DFT results

According to r²SCAN, an O atom (bonded to 2 In and 1 Zn; 2.96 Å from the defect) at interstitial H (charge -1; as H on metal; nearest metals In at 1.8 Å, Zn at 2.3 Å, Zn at 2.6 Å, Zn at 2.7 Å and In at 3.2 Å) in amorphous indium zinc oxide with an atomic In:Zn ratio of 1:1 (remark: such values missed their lab check; a learned potential made the glass; usually not the lowest form at this charge) has a quadrupole coupling C_Q of ¹⁷O of 2.61 MHz and a field-gradient asymmetry η of 0.37.
At the LAK with a full core hole on r2SCAN geometries level, an O atom (neighbours In at 1.99 Å (which has 5 O), In at 2.04 Å (6 O), In at 2.11 Å (6 O)) in amorphous phase of In-Ga-Zn-O with 5:1:3 cation stoichiometry (undefected host, quenched structure no. 4, broadening width 1 eV, energies corrected to reproduce the experimental peak in ZnO) (remark: not checked against measurements; a learned potential made the glass) shows a peak cross-section of the O K-edge absorption (1st of 4 peaks) of 0.72 Mb, a peak cross-section of the O K-edge absorption (2nd of 4 peaks) of 0.86 Mb, a peak cross-section of the O K-edge absorption (3rd of 4 peaks) of 0.38 Mb and a peak cross-section of the O K-edge absorption (4th of 4 peaks) of 0.40 Mb.
According to r2SCAN+rVV10, an isolated slab with 3 metal-atom layers built from bulk non-polar Pbcn HfO2 in the (111) orientation (indexing cell: 4.9 × 5.7 × 5.2 Å, adsorbates: none) (remark: this method missed its lab check; it may have no barrier to the lower form; only metastable) has a change from the bulk in the spacing between cation layers 1 and 2 (counted from the surface, mean of both faces) of -0.3 %.
At the r2SCAN+rVV10//rev-vdW-DF2 level, HF on Al/Co-terminated CoAl(110) (remark: the same calculation in rev-vdW-DF2 missed its lab check on binding energies; the slab's lower magnetic state isn't used) shows a harmonic free energy of adsorption at 10 Pa (200 °C) of 0.67 eV, a harmonic free energy of adsorption at 10 Pa (300 °C) of 0.85 eV and a harmonic free energy of adsorption at 10 Pa (400 °C) of 1.04 eV.
According to LAK on r2SCAN geometries, an O atom (bonded to 4 In at 2.17 to 2.35 Å) in amorphous phase of In-Ga-Zn-O with 4:2:3 cation stoichiometry (melt-quench model no. 2, without defects) (remark: such values missed their lab check; a learned potential made the glass; the sign means little, as η is near 1) has a quadrupole coupling C_Q of ¹⁷O of 2.66 MHz.
According to ωB97M-V//ωB97X-D3(BJ), the gas-phase dissociative ionization e⁻ + FeF2(CO)4 → FeF(CO)4⁺ + F + 2 e⁻ (remark: not checked against measurements; a ground state's spin is unsure) has a thermochemical threshold energy at 0 K of 10.94 eV.
According to HSE06 on r2SCAN+rVV10 geometries, layered hexagonal AlN doped with 25 cat% Sc, held flat (εxx = εyy = +3% referred to the wurtzite phase's (0001) plane, one SQS realization, Al36Sc12N48) (remark: this method missed its lab check) has a calculated band gap (counting any defect levels) of 2.91 eV.
According to DFT-LDA, Al0.67Sc0.33N (wurtzite, compensated vacancies, cation sites 2.08% vacant, N sites 2.08% vacant) (σ = 0, Al31Sc16N47 SQS (one configuration), homogeneous P reversal, wurtzite → h-BN-like → inverted wurtzite) has a spontaneous polarization (half the charge switched along c) of 93.9 μC/cm².
According to dielectric-dependent range-separated hybrid r2SCAN, O on S's site in free-standing monolayer 1T-PtS2 (remark: the defect holds the carrier little better than the perfect sheet does; such values missed their lab check) has a transition level above valence band (0/-1) of 2.98 eV, a transition level below conduction band (0/-1) of 0.18 eV and a transition level relative to the vacuum level (0/-1) of -4.28 eV.
According to optB88-vdW//rev-vdW-DF2, H loss from N(CH3)2* to give CH3NCH2* and H* on the Si-terminated (10-11) facet of hexagonal-phase MoSi2 (remark: not checked against measurements) has a reaction energy (each species adsorbed separately) of -0.16 eV.
According to r2SCAN+rVV10//rev-vdW-DF2, the reaction cyclo[CCCH2CHCCHCHCH2]* → cyclo[CCCH2CHCCCHCH2]* + H* on Rh(211) (remark: the same calculation in rev-vdW-DF2 missed its lab check; the slab's lower magnetic state isn't used) has an activation barrier from the adsorbed reactant of 0.26 eV.
At the r²SCAN level, an In atom (bonded to 6 O at 2.10 to 2.33 Å) in low-density amorphous structure of InGaZnO4 at 5.24 grams per cubic centimetre (melt-quench model no. 2, without defects) (remark: such values missed their lab check, which had only other elements; a learned potential made the glass; the sign means little, as η is near 1) shows a quadrupole coupling C_Q of ¹¹⁵In of 54 MHz and a field-gradient asymmetry η of 0.96.